Computed values

According to HSE06, an yttrium-for-zirconium substitution adjacent to a lanthanum-for-zirconium substitution in monoclinic ordered Hf0.5Zr0.5O2 (space group Pc, No. 7) (long-range-ordered alloy) (remark: the host may rearrange around La_Zr–Y_Zr(+2); the host may rearrange around La_Zr–Y_Zr(+1)) has a charge-state transition level (2+/1+) referenced to the VBM of 0.45 eV and a charge-state transition level (2+/1+) under the CBM of 5.13 eV.